formula, case, theory, remark, result
amorphous Ga-Zn oxide (Ga:Zn = 1:1), "Ga atom (bonded to 4 O; 3.85 Å from the defect) at interstitial H (charge +1; as a hydroxyl; nearest metals Zn at 2.5 Å, Ga at 2.5 Å, Ga at 2.5 Å, Ga at 2.6 Å and Zn at 2.8 Å)", r2SCAN, such values missed their lab check; a learned potential made the glass; includes a lasting rearrangement of the glass, quadrupole coupling C_Q of ⁷¹Ga 11.7 MHz; field-gradient asymmetry η 0.80
amorphous Ga-Zn mixed oxide with a molar Ga-to-Zn ratio of 5:1, "Ga atom (bonded to 5 O; 3.70 Å from the defect) at an O vacancy holding two H (charge 0; as two H on metals; the missing O was bonded to 3 Ga; nearest metals Ga at 1.7 Å, Ga at 1.9 Å, Ga at 2.1 Å, Zn at 2.9 Å and Ga at 3.0 Å)", HSE06 on r2SCAN geometries, such values missed their lab check; a learned potential made the glass, quadrupole coupling C_Q of ⁷¹Ga -16.8 MHz